Compound, Space group, Case, Method, Remark, Result
O3-type sodium cobalt oxide, -, +0.8% uniaxial strain along [1-100], r²SCAN, doubtful, energy relative to the unstrained cell 0.559 meV/atom
ordered W0.5Mo0.5S2, -, "two-dimensional structure, -1.5% biaxial strain in its plane", GGA-PBE, -, "energy relative to the unstrained cell 7.645 meV/atom; mean in-plane stress, positive in tension -2.702 N/m"
rhombohedral AgInAsI, "R3m, no. 160", -3% biaxial strain in the (11-20) plane, SevenNet-l3i5 (machine-learned potential), -, "energy relative to the unstrained cell 10.64 meV/atom; mean in-plane stress, positive in tension -1.725 GPa"
trigonal Pb3Se2Te, "P-3m1, no. 164", -0.75% biaxial strain in the (0001) plane, GFN1-xTB (tight binding), -, "energy relative to the unstrained cell 0.827 meV/atom; mean in-plane stress, positive in tension -0.640 GPa"
monoclinic Ga3Al4PAs6, "Cm, no. 8", +2% biaxial strain in the (100) plane, GGA-PBE, -, "energy relative to the unstrained cell 8.160 meV/atom; mean in-plane stress, positive in tension 2.793 GPa"
tetragonal Mn6FeNi7, "P4/mmm, no. 123", -3% biaxial strain in the (001) plane, SevenNet-0 (machine-learned potential), doubtful: it relaxed to a cell whose proportions differ from the given one's by over 8%, "energy relative to the unstrained cell 4.532 meV/atom; mean in-plane stress, positive in tension -2.027 GPa"
monoclinic Ga3AsP2O12, "C2, no. 5", +0.8% biaxial strain in the (001) plane, CHGNet 0.3.0 (machine-learned potential), -, "energy relative to the unstrained cell 0.179 meV/atom; mean in-plane stress, positive in tension 0.226 GPa"
monoclinic ordered PtPdGe0.5Si1.5, "Pm, no. 6", -3% biaxial strain in the (001) plane, PET-OMAD-S (machine-learned potential), -, "energy relative to the unstrained cell 18.87 meV/atom; mean in-plane stress, positive in tension -6.750 GPa"
Bi2Te, P-3m1, -0.75% biaxial strain in the (0001) plane, SevenNet-l3i5 (machine-learned potential), -, "energy relative to the unstrained cell 0.602 meV/atom; mean in-plane stress, positive in tension -0.361 GPa"
TaW5N6, Pm, "+1.6% biaxial strain in the (001) plane, other dimensions held", PET-OMat-S (machine-learned potential), -, "energy relative to the unstrained cell 12.85 meV/atom; mean in-plane stress, positive in tension 11.78 GPa"
rhombohedral ordered AlP0.5As0.5, "R3m, no. 160", +1.5% biaxial strain in the (0001) plane, DFT-LDA, -, "energy relative to the unstrained cell 5.223 meV/atom; mean in-plane stress, positive in tension 2.585 GPa"
orthorhombic ordered Hf0.5Zr0.5O2, "Cmmm, no. 65", "+3% uniaxial strain along [001], other dimensions held", LAK, -, "energy relative to the unstrained cell 15.41 meV/atom; uniaxial stress, positive in tension 13.13 GPa"